First-principles data

| compound | space group | system | theory | density of states within about 0.4 eV of the Fermi level [states/eV per atom] |
|---|---|---|---|---|
| CuRh2Si | P4/mmm, no. 123 | - | r2SCAN+SOC | 0.442 |
| Nb2AlC MAX phase | P63/mmc | Cd substituting for Al, 1 in 8 | hybrid DFT (HSE06) | 0.312 |